{"formula": "Ag2 Te4 W1", "sg": "I-42m, no. 121", "xc": "DFT (LDA)", "harmonic average of the effective mass of holes over crystal directions [m0]": 0.468}
{"formula": "C2 Ge3 Pb1", "sg": "P3m1, no. 156", "case": "at 5 GPa", "xc": "hybrid DFT (HSE06)", "calculated band-gap energy [eV]": 0.00}
{"formula": "Bi3 S12 Sb3 Sc2", "sg": "R3, no. 146", "xc": "DFT (r2SCAN)", "direction-averaged optical dielectric constant": 8.865, "long-wavelength refractive index n∞ averaged over polarisation directions": 2.977}
{"formula": "As1 Ca2 I2 Mg2 P1", "sg": "P2/m, no. 10", "xc": "hybrid DFT (HSE06)", "transverse elastic wave velocity in the polycrystal [km s⁻¹]": 2.546, "Debye temperature derived from elastic moduli [K]": 275.9}
{"formula": "YMn2Ge2", "sg": "I4/mmm", "xc": "HISS", "softest optical mode frequency at q = 0 (negative if unstable) [cm⁻¹]": 124.0}
{"formula": "Pb1 S4 Sn1", "sg": "P21/c, no. 14", "xc": "hybrid DFT (HSE06)", "calculated band-gap energy [eV]": 0.75}
{"formula": "Ag1 Al3 As2 Se2", "sg": "P-4m2, no. 115", "xc": "DFT (LDA)", "calculated band-gap energy [eV]": 0.99}
{"formula": "SrMgAg2In2", "sg": "P-3m1", "case": "+1.5% shear strain between [1-100] and [0001]", "xc": "hybrid DFT (HSE06)", "remark": "without LO-TO splitting", "highest Γ-point phonon frequency [cm⁻¹]": 179}
{"formula": "Cd1 Pb4 Se6 Sn1", "sg": "P-3m1, no. 164", "xc": "hybrid DFT (HSE06)", "mean atomic volume [A^3/atom]": 27.9}
{"formula": "Li2MgCd", "sg": "Fm-3m", "case": "on the lattice of Li2MgIn", "xc": "DFT (r2SCAN)", "resistivity ρ at 300 K [uOhm cm]": 8.2}
{"formula": "ordered Hf0.25Zr0.75Se1.5Te0.5", "sg": "P3m1, no. 156", "case": "-1.5% biaxial strain in the (0001) plane", "xc": "rVV10", "mean atomic volume [A^3/atom]": 26.7}
{"formula": "ScMo5", "sg": "C2/m", "case": "at 3 GPa", "xc": "WC", "mean atomic volume [A^3/atom]": 15.8}
{"formula": "ordered GaP0.6As0.4", "sg": "I-4m2, no. 119", "xc": "GFN1-xTB (tight binding)", "mean atomic volume [A^3/atom]": 23.0}
{"formula": "ordered Sn0.2Si0.8", "sg": "C2/m, no. 12", "xc": "DFT-PBEsol", "remark": "doubtful: the gap is so narrow that the bands may be crossed or inverted", "calculated min. direct gap [eV]": 0.360}
{"formula": "ordered BeZnS1.5Se0.5", "sg": "Pm, no. 6", "xc": "DFT-PBEsol", "conduction-band effective mass [m0]": 0.53}
{"formula": "cotunnite HfO2", "case": "-3% uniaxial strain along [010], other dimensions held", "xc": "GLLB-SC", "calculated min. direct gap [eV]": 5.633, "observed": "unstrained HfO2 (phase not stated): smallest direct gap 5.9 eV"}
{"formula": "Sr3Ag2Sn2P4", "sg": "P-3m1", "xc": "HSEsol", "calculated band-gap energy [eV]": 0.00}
{"formula": "SrPbSO6", "sg": "P312", "xc": "hybrid DFT (HSE06)", "calculated min. direct gap [eV]": 3.292}
{"formula": "Cu2 Mo1", "sg": "P4/mmm, no. 123", "xc": "MACE-MPA-0 (machine-learned potential)", "mean atomic volume [A^3/atom]": 18.3}
{"formula": "ordered Sn0.625Si0.375", "sg": "Pm, no. 6", "xc": "DFT (r2SCAN)", "softest optical mode frequency at q = 0 (negative if unstable) [cm⁻¹]": 34.31}
{"formula": "delta-WN", "xc": "DFT-PBEsol", "density of electronic states g(E) within roughly 0.4 eV on either side of the Fermi level [states/eV per atom]": 0.524, "shear modulus (VRH average) [GPa]": 172.2, "modulus of elasticity (Hill average) [GPa]": 452.8, "C11 [GPa]": 670.8, "C12 [GPa]": 225.3, "C13 [GPa]": 285.7, "observed": "WN (phase not stated): Young's modulus 390 GPa (single crystal)"}
{"formula": "Cd3SnS3Te", "sg": "R3m", "xc": "hybrid DFT (HSE06)", "theoretical density [g/cm^3]": 4.937, "average nearest-neighbor distance ⟨dNN⟩ [angstrom]": 2.625, "lattice constant a [angstrom]": 8.968, "lattice parameter c [angstrom]": 9.846, "mean bond length between the Sn site and its 4 nearest neighbours [angstrom]": 2.822}
{"formula": "Nb1 Ni1", "sg": "P4/mmm, no. 123", "xc": "RPA@r²SCAN", "E_f [eV/atom]": -0.11, "observed": "Nb1 Ni1 (phase not stated): formation enthalpy -0.234 eV/atom"}
{"formula": "RbLiO2", "sg": "P63/mmc", "xc": "RPA@r²SCAN", "E_f [eV/atom]": -1.33}